HSE06 on r²SCAN geometries gives a Ga atom (neighbours O at 1.86, 1.95, 1.97 and 2.09 Å; H at 1.65 Å; nearest metal Ga at 2.95 Å; 1.65 Å from the defect) at an O vacancy holding one H (charge +1; as H on metal; the missing O was bonded to 3 Ga; nearest metals Ga at 1.9 Å, Ga at 2.1 Å, Ga at 2.1 Å, Ga at 3.0 Å and Ga at 3.2 Å) in non-crystalline Ga₂O₃ (remark: such values missed their lab check; a learned potential made the glass) a ⁷¹Ga quadrupolar coupling constant C_Q of -15.7 MHz and an asymmetry parameter η of the electric field gradient tensor of 0.31.